First-principles data

| Compound | Space group | Case | Method | Result |
|---|---|---|---|---|
| tetragonal CsMg4Bi3 intermetallic | P4/mmm | - | LAK | volume 35.2 Å³ per atom |
| monoclinic Cl2HgSSb2Se | Cm | - | rSCAN | calculated band gap 1.37 eV |
| orthorhombic hafnium zirconium titanium oxide HfZr2TiO8 | C222 | biaxially strained by -3% in the (010) plane | LDA | volume 12.9 Å³ per atom |
| cubic RbBaHgBi intermetallic | F-43m | - | TPSS | calculated smallest direct gap 1.061 eV |